Simulation summary

* Sn7Co3Fe6 in No. 166: GGA-PBE net spin moment 0.00 μB per atom